Calculated properties

Task: estimate the r2SCAN+rVV10 result for the reaction Ge2H6 → GeH2(GeH3)* + H* on bare Si(100), with buckled dimers (p(2×2)) (1.18 nm² cell) (remark: not checked against measurements).
Answer: ΔE_r for forming the adsorbed products from the non-interacting reactants -2.46 eV

Task: estimate the r2SCAN on r2SCAN+rVV10 geometries result for a surface Zn atom (bonded to 3 O, and to O of the adsorbate; 1.6 Å below the adsorbate-free surface's top heavy atom) beside intact adsorbed hexafluoroacetylacetone (enol) on pristine am-InGaZnO4 surface (coverage 0.86 per nm²) (remark: one small patch, and a learned potential made the glass; at best metastable, as a reacted form is lower; a bond of the surface opens).
Answer: ground-state QTAIM charge of Zn 1.33 e and Q_Bader of Zn (final state, incl. core-hole charge) 1.93 e

Task: estimate the LAK + Landauer transport result for the Al-decorated Σ7(321)/[-111] STGB in bcc-Mo (substituting for Mo, 2.69 solute atoms per nm²) (remark: the same calculation in r2SCAN missed its lab check on pure metals' clean boundaries; may not be converged).
Answer: impurity-induced excess boundary resistance (resistance × area) 0.352 fΩ m², RA 1.15 fΩ m², R̄ 56.9 % and Landauer conductance per unit area 0.4933 ×10¹⁵ S/m²

Task: estimate the DD-PBE0 result for interstitial O in non-crystalline In-Ga oxide of metal ratio In:Ga = 1:1 (at a site where it rests at charge 0 as a peroxide ion, with O bonded to In at 2.24 Å, In at 2.39 Å, In at 2.63 Å, and O bonded to In at 2.13 Å, In at 2.17 Å, Ga at 2.34 Å) (remark: a learned potential made the glass; not checked against measurements, and a related check on crystals missed; one site in one model).
Answer: E_c − ε(2-/0) 1.49 eV and ε(2-/0) − E_v 2.01 eV

Task: estimate the harmonic transition-state theory on RPBE//rev-vdW-DF2 result for surface decomposition of MoOBr4* to MoBr4* + O* on the Si termination of tetragonal-phase MoSi2(112) (remark: the surface itself rearranges; a lower path, on which other bonds change too, may exist; only an estimate, as no saddle converged).
Answer: log10 of the rate constant of the forward reaction in s⁻¹ at 200 °C 5.6, log10 of the rate constant of the forward reaction in s⁻¹ at 300 °C 6.7 and log10 of the rate constant of the forward reaction in s⁻¹ at 400 °C 7.6

Task: estimate the r2SCAN result for an O atom (bonded to 2 Ga and 1 Zn at 1.81 to 2.12 Å) in amorphous InGaZnO_x (In/Ga/Zn molar ratio 1/1/2) (defect-free, quenched sample 4) (remark: such values missed their lab check; a learned potential made the glass).
Answer: nuclear quadrupole coupling constant C_Q of ¹⁷O -4.68 MHz and η (EFG) 0.44

Q: What does transition-state theory on r2SCAN+rVV10 give for HfI4 adsorbed on a full inhibitor layer of acetic acid (bound by AcOH + OH* → C2H3O2* + H2O; 6.7 per nm²) on amorphous HfO2 with 6.7 OH per nm² (1.19 nm² cell) (remark: not checked against measurements; one patch of a glass that a learned potential made; with estimated vibrations)?
A: The molecular desorption activation energy from the local Arrhenius slope at 250 °C is 1.61 eV, the log10(ν_des / s⁻¹) for desorption of the intact molecule at 250 °C is 19.2, the common logarithm of k_des in s⁻¹ for the molecularly adsorbed species leaving intact at 150 °C is 0.1, the common logarithm of k_des in s⁻¹ for the molecularly adsorbed species leaving intact at 250 °C is 3.7 and the common logarithm of k_des in s⁻¹ for the molecularly adsorbed species leaving intact at 350 °C is 6.2.

Q: What does scalar-relativistic r2SCAN give for a pair of neutral Be atoms in vacuum (lowest electronic state found, relative to the separate atoms) (remark: not checked against measurements)?
A: The E_int at R = 0.6 Å is 42.22 eV, the E_int at R = 0.7 Å is 28.69 eV, the E_int at R = 0.8 Å is 20.71 eV, the E_int at R = 0.9 Å is 15.39 eV, the E_int at R = 1 Å is 11.46 eV and the E_int at R = 1.1 Å is 8.419 eV.

Q: What does HSE06-D3(BJ)//r2SCAN+rVV10 give for the etch step (*Ge)(*GeH)(*Si)Si(OH) + HCl(g) → (*Ge)(*GeH)(*Si)SiCl + H2O(g) (HCl replacing OH) on Si0.5Ge0.5(100), with OH on each dimer's Si and H on its Ge, on alternate sides of the row (at the Si that starts bonded to O at 1.66, Si at 2.36, Ge at 2.40 and Ge at 2.47 Å, whose 1.66 Å bond breaks, 1.22 nm² cell) (remark: its k-points omit Γ, so the gap may be too wide; one random arrangement of the alloy)?
A: The theoretical thin-slab energy gap before the reaction step, taking surface states into account is 1.89 eV, the pre-reaction highest occupied energy level of the slab with respect to vacuum is -4.99 eV, the lowest unoccupied level of the slab relative to the vacuum level before reaction is -3.10 eV, the theoretical transition-state bandgap of the thin slab with surface states is 1.88 eV, the theoretical gap between the highest occupied and lowest unoccupied levels of the thin slab, surface states included, after the step and loss of any gaseous product is 1.91 eV and the highest occupied energy level of the slab relative to vacuum after the reaction step and removal of any gaseous product is -5.20 eV.

Q: What does B2GP-PLYP-D3(BJ)//ωB97X-D3(BJ) give for gaseous Ti(NMe2)2(OH)2 (name: bis(dimethylamido)dihydroxotitanium) (remark: not checked against measurements)?
A: The vertical ionization potential is 7.92 eV, the adiabatic electron affinity is 0.16 eV and the VDE of the anion is 0.69 eV.

Q: What does r2SCAN+rVV10 give for the reaction Si-O + NH3 → Si-NH2 + H-O of one molecule with one Si-O bond in organosilicate glass (SiCOH) with one methyl group to each Si (modelled as Si22C22O33H66) (at one 1.63 Å bond picked as typical, with the attacked Si bonded to 3 O and 1 C, and the leaving O to 2 Si at an angle of 133° to the bond) (remark: this method missed its lab check on reaction energies; the glass is a bond-switching model)?
A: The reaction energy relative to the gas-phase molecule and the pristine glass (negative = exothermic) is 0.57 eV.

Q: What does r2SCAN+rVV10 give for an Sc_Al–O_N complex at the 180° domain wall lying in the (11-20) plane of wurtzite AlN (the armchair inversion boundary, charge +1, defect at (0.333, 0.667, 0) and (0.333, 0.667, -0.5) of the non-polar parent's cell, one defect per 107 Å² of wall) (remark: not checked against measurements; uncorrected for its images' field, which can attract the wall)?
A: The defect binding energy at the domain wall, where positive values favor binding is 0.070 eV and the abs(ΔE) between the two domains is 0.301 eV.

Task: estimate the optB88-vdW//rev-vdW-DF2 result for SiHI3 on Si-terminated TaSi2(10-12) (remark: the same calculation in rev-vdW-DF2 missed its lab check on binding energies).
Answer: harmonic ΔG_ads at 200 °C, 10 Pa 0.55 eV, harmonic ΔG_ads at 300 °C, 10 Pa 0.81 eV and harmonic ΔG_ads at 400 °C, 10 Pa 1.08 eV

Q: What does r2SCAN on HSE06 geometries give for a W interstitial defect (W(i)) in alpha-Al2O3 (charge +1, spin 1/2, about Ci symmetry, nucleus: Al with 6 O at 1.83 to 1.98 Å, 3.69 Å from the atom with the most spin, mean of 2 alike) (remark: the sign means little, as η is near 1)?
A: The e²qQ/h of ²⁷Al is 2.92 MHz.

Task: estimate the r2SCAN+rVV10 result for the band of the Ru-S stretch of S bonded to C and three Ru (mixed with the skeletal bend at Ru bonded to 9 Ru and S; skeletal bend at S bonded to C and three Ru; the higher in wavenumber of 2 such; one mode per cell) at the reacting site after the step EtSH → SEt* + H* (EtSH dissociates at a bond to H) on clean (0001) surface of ruthenium (1.0 nm² cell) (remark: not checked against measurements; the product may have lower forms).
Answer: I_IR per cell (E ⊥ surface) 0.0 km/mol

Task: estimate the rev-vdW-DF2//PBE0-D3(BJ) result for the gas-phase reaction SiH2(CH3)2 → SiH(CH3)2 + H (remark: not checked against measurements).
Answer: reaction enthalpy Δ_rH at T = 298 K 381.5 kJ mol⁻¹

Q: What does r2SCAN on r2SCAN+rVV10 geometries give for a free-standing (100) film of 6 cation layers cut from polar orthorhombic (Pca21) HfO2 (polar axis c, 1×2 cell, bare, doped with 1 Si for Hf per 51 Å² cell, dopants in the outermost cation layer) (remark: not checked against measurements; the doped film is only metastable)?
A: The ΔE_sol (reactant α-cristobalite, product m-HfO2) is 0.016 eV per Si and the ΔE_vac(doped) − ΔE_vac(undoped) with ΔE_vac taken as dopant-side face minus far face is -0.04 eV.

Q: What does PBE0-D3(BJ) give for the gas-phase reaction Hf(SiCl3)(NMe2)3 → Hf(NMe2)3 + SiCl3 (remark: not checked against measurements)?
A: The bond dissociation enthalpy at 298 K is 331.3 kJ mol⁻¹ and the ΔS_rxn at 298 K and 1 bar is 192 J/(mol K).

Task: estimate the B3LYP-D4/C-PCM result for the aqueous cleavage of the Si-Si bond of Si(SiH3)(SnH3)(OH)-SiH3 (a cluster model of SiGeSn) by F⁻ (3 further explicit waters, etchant at 1 mol/L, associative path) (remark: this method missed its lab check).
Answer: Gibbs free energy increase at 25 °C between the two points that define the ωB97M-V barrier 93.2 kJ mol⁻¹

Q: What does ωB97M-V/SMD//B3LYP-D4 give for the aqueous-phase reaction of HF with SiH2(OH)-SiH3 (Si cluster model) that breaks the Si-Si bond (3 further explicit waters, etchant at 1 mol/L, associative path) (remark: this method missed its lab check)?
A: The Gibbs free energy barrier at 25 °C (largest rise from the reactants or any preceding minimum) is 82.5 kJ mol⁻¹, the per-bond log10 TST rate (rate in s⁻¹) for 1 M etchant at T = 25 °C is -1.7 and the common logarithm of the per-bond second-order rate constant k_2 in L mol⁻¹ s⁻¹ (Eyring theory, 25 °C, infinite dilution) is -1.7.

Task: estimate the rev-vdW-DF2 result for an ordered monolayer of the thiol C8H18S (R-SH → RS* + ½ H2, R = octyl) on bare Co(0001) (5.44 molecules per nm², 2 per cell) (remark: this kind of calculation missed its lab check).
Answer: monolayer thickness (top atom of the uncoated surface to top atom of the molecules, excluding H) 11.3 Å

Task: estimate the harmonic transition-state theory on r2SCAN+rVV10//rev-vdW-DF2 result for AlH(N(CH3)2)* → AlH* + N(CH3)2* on Al/Ir-terminated IrAl(110) (remark: the same calculation in rev-vdW-DF2 missed its lab check on barriers; the barrier may be far too high, as the path may not begin at the reactant's lowest pose).
Answer: common logarithm of the rate constant of the back reaction in s⁻¹ per site, at 300 °C and unit coverages 9.8

Task: estimate the RPBE//rev-vdW-DF2 result for RhCl(PF3) adsorbed on Al/Rh-terminated RhAl(110) (remark: the same calculation in rev-vdW-DF2 missed its lab check; some starts fell apart, so it may be short-lived).
Answer: formation energy relative to Rh(s), HCl(g), HF(g), PH3(g) and H2(g) -2.44 eV

Q: What does optB88-vdW//rev-vdW-DF2 give for the decomposition step of surface-bound cyclic CH2CH2CH2CH2CH2CH2 to cyclic CH2CH2CH2CH2CH2CH plus adsorbed H on N/Ti-terminated TiN(100) (remark: the same calculation in rev-vdW-DF2 missed its lab check)?
A: The energy barrier for the surface reaction from the adsorbed initial state is 1.55 eV and the transition-state energy relative to the gas-phase reactant is 0.94 eV.